DFT results

## interstitial N at the Σ7 (321)[-111] symmetric tilt grain boundary in CsCl-type NiAl, 3.26 solute atoms per nm²
DFT (r2SCAN) results
min. N-Al interatomic distance, d_min: 1.92 Å
min. N-Ni interatomic distance, d_min: 2.01 Å
net atomic charge of the N solute from Bader analysis: -2.30 e
normal expansion relative to the clean grain boundary: 0.14 Å

## θ-CuAl2/N/θ-CuAl2 stack ((110) leads, Al-terminated bottom lead, Al2-terminated top lead, 8.2 N atoms/nm²), layers listed bottom to top, close-packed directions aligned
DFT (r2SCAN) results
remark: an idealized interface; a lower structure may exist
min. N-Al interatomic distance, d_min: 1.84 Å
min. N-Cu interatomic distance, d_min: 3.04 Å